First-principles data

| Compound | Space group | System | experimental value | Functional | Remark | γ<sub>surf</sub> [J m⁻²] |
|---|---|---|---|---|---|---|
| HfAu | P4/mmm | (101) surface | - | r2SCAN | - | 1.51 |
| MgZnTe2 | P-4m2 | (100) surface | - | r2SCAN | - | 0.34 |
| TbMn<sub>4</sub>Al<sub>8</sub>(111) slab | I4/mmm, tetragonal | - | - | r2SCAN | - | 1.57 |
| MnIr2 | Immm | (011) surface | - | r2SCAN | - | 2.41 |
| AgCu2SbSe4 | I-4 | (112) surface | - | r2SCAN | - | 0.30 |
| Ba<sub>6</sub>AgO<sub>2</sub>(100) slab | C2/c, monoclinic | - | - | r2SCAN | - | 0.21 |
| K<sub>2</sub>AgP(310) slab | Cmcm, orthorhombic | - | - | r2SCAN | - | 0.52 |
| LaFeGe<sub>3</sub>(111) slab | I4mm, tetragonal | - | - | r2SCAN | - | 1.07 |
| fcc praseodymium(100) slab | Fm-3m, cubic | - | - | r2SCAN+rVV10 | - | 0.96 |
| Ta<sub>4</sub>SiB(310) slab | P4/mcc, tetragonal | - | - | r2SCAN | - | 3.34 |
| α-iron(100) slab | - | - | Fe (Im-3m): mean surface energy 2 J/m² | r2SCAN+rVV10 | - | 2.67 |
| NiTiO3 | R3c | (11-20) surface | - | r2SCAN+U | - | 1.56 |
| PrFeGe<sub>3</sub>(111) slab | I4mm, tetragonal | - | - | r2SCAN | - | 1.07 |
| TaI4 | C2/m | (211) surface | - | r2SCAN+rVV10 | - | 0.24 |
| TiCuSiAs(001) slab | P4/nmm, tetragonal | - | - | r2SCAN | - | 1.33 |
| Bi<sub>2</sub>Se<sub>2</sub>S(100) slab | Pnma, orthorhombic | - | - | r2SCAN+rVV10 | - | 0.28 |
| Cu2MgSiTe4 (001) | I-42m, tetragonal | - | - | r2SCAN+rVV10 | may be polar | 1.00 |
| Sc<sub>6</sub>Ni<sub>2</sub>N(10-2) slab | P2<sub>1</sub>/c, monoclinic | treated as non-magnetic | - | r2SCAN | - | 1.53 |
| Mo<sub>3</sub>S<sub>3</sub>Br(01-12) slab | R-3, rhombohedral | - | - | r2SCAN | - | 0.46 |
| double perovskite bismuth nickel manganese oxide(11-1) slab | P2<sub>1</sub>/c, monoclinic | - | - | r2SCAN | - | 0.98 |
| SrCa3O4 | C2/m | (101) surface | - | r2SCAN+U | - | 0.72 |
| Ag<sub>8</sub>Se(110) slab | I4/mmm, tetragonal | - | - | r2SCAN+rVV10 | - | 1.03 |
| Si<sub>2</sub>(CN<sub>2</sub>)N<sub>2</sub>(011) slab | Pba2, orthorhombic | - | - | r2SCAN+rVV10 | may be polar | 1.95 |
| CaRu<sub>2</sub>O<sub>6</sub>(11-22) slab | P-31m, trigonal | - | - | r2SCAN | - | 1.02 |
| C40 TaSi2 | P6422 | (10-11) surface | - | r2SCAN | - | 1.99 |
| HfZr<sub>3</sub>N<sub>4</sub>(01-15) slab | R-3m, rhombohedral | - | - | r2SCAN | - | 1.95 |
| SiNCl(010) slab | Pca2<sub>1</sub>, orthorhombic | - | - | r2SCAN+rVV10 | - | 0.11 |
| LiNiVO4 | P4122 | (210) surface | - | r2SCAN+U | - | 1.07 |
| BaSrPb<sub>2</sub>O<sub>6</sub>(100) slab | Fm-3m, cubic | - | - | r2SCAN | perhaps lowered by a distortion | 0.85 |
| PbLa2Te4 | I-42d | (100) surface | - | r2SCAN | perhaps lowered by a distortion | 0.46 |
| BaNdGaO4 | I4mm | (001) surface | - | r2SCAN | - | 0.87 |
| LuFe4B | P6/mmm | (10-10) surface | - | r2SCAN | - | 2.26 |